Simulation summary

Q: What does MACE-MPA-0 (machine-learned potential) give for Ni3Zn2Ga [P4/mmm] (remark: without LO-TO splitting)?
A: The ω_max(Γ) is 220 cm^-1.